First-principles data

We ran r2SCAN meta-GGA on YIr2P2 [P4/nmm] and found that its elastic constant (C11) is 262 GPa, its elastic constant (C12) is 181 GPa, its elastic constant (C13) is 151 GPa, its elastic constant (C33) is 332 GPa, its elastic constant (C44) is 78.5 GPa and its elastic constant (C66) is 99.8 GPa. When tetragonal Sc4AgGa3 [#123] is calculated with r2SCAN meta-GGA, the elastic constant (C11) is 157 GPa, the elastic constant (C12) is 27.2 GPa, the elastic constant (C13) is 75.3 GPa, the elastic constant (C33) is 113 GPa, the elastic constant (C44) is 69.9 GPa and the elastic constant (C66) is 23.1 GPa. We ran r2SCAN meta-GGA on MoCrSi4 [C2/m] and found that its elastic constant (C44) is 202 GPa, its elastic constant (C55) is 199 GPa, its elastic constant (C66) is 215 GPa, its elastic constant (C15) is -0.4 GPa, its elastic constant (C25) is -8.1 GPa and its elastic constant (C35) is 43.3 GPa. When monoclinic RhV3O9 [#15] is calculated with r2SCAN meta-GGA, the elastic constant (C11) is 68.2 GPa, the elastic constant (C12) is 37.5 GPa, the elastic constant (C13) is 18.8 GPa, the elastic constant (C22) is 102 GPa, the elastic constant (C23) is 37.7 GPa and the elastic constant (C33) is 70.4 GPa.